## bare Cu(111) slab, surface Cu atom (bonded to H and 9 Cu, and to Si of the adsorbate; level with the adsorbate-free surface's top heavy atom; one of 2 alike) beside intact adsorbed Si2H6, θ = 1.14 nm⁻²
PBEsol ΔSCF on r²SCAN+rVV10 geometries results
remark: its lab check passed, but had no case like this; partly dissociated, with a bond stretched by over 18%; at best metastable, as a reacted form is lower
E$_{B}$(Cu 2p3/2) (E$_{F}$ = 0, calibrated to one experimental line): 933.25 eV
Cu 2p3/2 CLS relative to the substrate component: 0.43 eV